According to TM, the (100) surface of CaNiCN (P4/nmm) (10.3 Å film) has a work function Φ of 3.05 eV. At the HSE06 level, a (110) slab of BiAg5Mg4 (P4/mmm) (7.1 Å slab) shows a work function Φ of 3.95 eV. At the PBEsol level, a (101) slab of NiCr4V5 (P4/mmm) (11.3 Å slab) shows a work function Φ of 3.82 eV. According to HSE06, a (11-20) slab of Ta2ZrSiC4 (P3m1) (8.4 Å slab) (remark: doubtful: this k-mesh is coarse for a metal) has a work function Φ of 3.47 eV. At the r²SCAN+rVV10 level, a (110) slab of ZnNi2Mn (Fm-3m) (6.0 Å slab) shows a work function Φ of 4.63 eV. At the r2SCAN level, a (110) slab of Pt2Nb (Immm) (6.8 Å slab) shows a work function Φ of 4.73 eV. According to r2SCAN, a (110) slab of Zr6C2N (P42/mnm) (7.7 Å slab) has a work function Φ of 3.31 eV. According to r2SCAN, a (100) slab of Zn6Ag3Au2 (C2/m) (12.5 Å slab) (remark: doubtful) has a work function Φ of 4.37 eV. According to vdW-DF2, a (110) slab of Zn2Y3Si4 (C2/m) (11.3 Å slab) has a work function Φ of 3.95 eV. According to PBEsol, a (100) slab of ZnCu2Sr2 (Immm) (6.3 Å slab) has a work function Φ of 2.76 eV. According to r2SCAN, the (101) surface of Ru2IrSi3 (P4/mmm) (11.2 Å film) has a work function Φ of 4.70 eV. At the HSE03 level, the (110) surface of TiRhCu (I4mm) (6.7 Å film) shows a work function Φ of 4.45 eV.